First-principles data

With LAK on r²SCAN geometries, we obtain for an O atom (bonded to 3 In; 3.52 Å from the defect) at an O vacancy (charge 0; the missing O was bonded to 4 In; nearest metals In at 1.6 Å, In at 1.8 Å, In at 2.4 Å, In at 2.5 Å and In at 3.7 Å) in non-crystalline In<sub>2</sub>O<sub>3</sub> (remark: such values missed their lab check; a learned potential made the glass) a quadrupole coupling C_Q of ¹⁷O of 3.95 MHz. Calculations on an O atom (bonded to 1 Ga and 3 Zn; 3.18 Å from the defect) at interstitial H (charge +1; as a hydroxyl; nearest metals Ga at 2.3 Å, Zn at 2.6 Å, In at 2.8 Å, In at 2.9 Å and In at 3.0 Å) in non-crystalline InGaZnO<sub>4</sub> with HSE06 on r²SCAN geometries (remark: such values missed their lab check; a learned potential made the glass; includes a lasting rearrangement of the glass) yield a quadrupole coupling C_Q of ¹⁷O of -1.96 MHz. With r²SCAN, we obtain for an O atom (bonded to 2 In and 1 Ga; 3.16 Å from the defect) at interstitial H (charge -1; as H on metal; nearest metals In at 1.8 Å, Ga at 2.7 Å, In at 2.8 Å, Ga at 2.9 Å and Ga at 3.1 Å) in amorphous oxide of In and Ga in the atomic ratio 1:1 (remark: such values missed their lab check; a learned potential made the glass; usually not the lowest form at this charge) a quadrupole coupling C_Q of ¹⁷O of 5.22 MHz and a field-gradient asymmetry η of 0.59. With r²SCAN, we obtain for an O atom (bonded to 4 In; 3.47 Å from the defect) at an O vacancy (charge +2; the missing O was bonded to 2 In and 2 Zn; nearest metals In at 2.0 Å, Zn at 2.3 Å, Zn at 2.3 Å, In at 3.0 Å and Zn at 3.4 Å) in a-InGaZnO (In:Ga:Zn = 3:1:1) (remark: such values missed their lab check; a learned potential made the glass; includes a lasting rearrangement of the glass) a quadrupole coupling C_Q of ¹⁷O of -2.79 MHz and a field-gradient asymmetry η of 0.59.